First-principles data

Within PET-OMAD-S (machine-learned potential), rhombohedral BiCo<sub>2</sub>MgO<sub>6</sub> (R3) (biaxially strained by -2% in the (0001) plane) is found to have an E<sub>strain</sub> of 8.917 meV atom⁻¹ and a mean in-plane normal stress in the tension-positive convention of -7.206 GPa. Within PET-MAD-S 1.6 (machine-learned potential), rhombohedral Ag<sub>6</sub>Au (R-3m) (P = 10 GPa) is found to have a V/N of 16.1 Å³ per atom. Within r2SCAN, alpha-Si3N4 (P31c) (+1.8% shear strain between [0001] and [11-20]) is found to have an electron effective mass of 0.69 m₀. When Si3N4 (amorphous) is measured, the electron mass is 0.5 m_e (film, approximate value). Within LDA, tetragonal SnMg<sub>2</sub>S<sub>4</sub> (I-42m) (biaxially strained by +1.2% in the (100) plane) is found to have an E<sub>strain</sub> of 0.720 meV atom⁻¹ and a mean in-plane normal stress in the tension-positive convention of 0.390 GPa. Within rMS-RPBEl, trigonal dithallium selenide (P-3m1) is found to have a V/N of 36.5 Å³ per atom. Within r2SCAN, cubic TaK<sub>2</sub>Br<sub>6</sub> (Fm-3m) (biaxially strained by -1.5% in the (001) plane) is found to have a V/N of 31.5 Å³ per atom. trigonal Cu<sub>2</sub>SrGeSb<sub>2</sub> (P-3m1) was studied in PET-MAD-S 1.6 (machine-learned potential) (remark: without LO-TO splitting), where its top zone-centre optical mode equals 154 cm^-1. Within TASK, orthorhombic HfCaSe<sub>3</sub> (Amm2) is found to have a median energy of optical excitations of 4.517 eV. Sn2TiS2Se4 (P-3m1) was studied in HSE06, where its calculated direct band gap equals 0.927 eV. Ta2ZnC (R-3m) was studied in HSE06, where its D(E) averaged from about 0.2 eV below to about 0.2 eV above E<sub>F</sub> equals 0.184 states/eV per atom, its mean magnitude of the group velocity on the Fermi surface equals 4.783 10⁵ m/s, its Voigt–Reuss–Hill shear modulus equals 101.0 GPa, its Young's modulus E in the Hill approximation equals 257.6 GPa, its stiffness matrix element C11 equals 371.7 GPa and its stiffness matrix element C12 equals 148.8 GPa. Within rev-vdW-DF2, orthorhombic Si<sub>2</sub>C<sub>3</sub> (Imm2) is found to have a V/N of 10.4 Å³ per atom. rhombohedral ordered Cd<sub>0.25</sub>Zn<sub>0.75</sub>O (R-3m) (biaxially strained by -1% in the (0001) plane) was studied in SevenNet-0+D3(BJ) (machine-learned potential), where its V/N equals 10.7 Å³ per atom.